{"compound": "SiO2(101) (α-cristobalite, 4.9 single silanols/nm²)", "system": "band of the rock of CH3 bonded to Si (mixed with the antisymmetric Si-C stretch of CH3 bonded to Si; the 2nd highest in wavenumber of 3 such; 2 modes per cell) at the reacting site before the step O-SiMe3* + SiH2Cl2 → O-SiH2Cl* + SiMe3Cl (earlier: SiMe3(NMe2) binds at O-H and loses NMe2 as HNMe2), 1.6 nm² cell", "method": "r²SCAN+rVV10", "portion of the band attributable to the stated motion [%]": 58}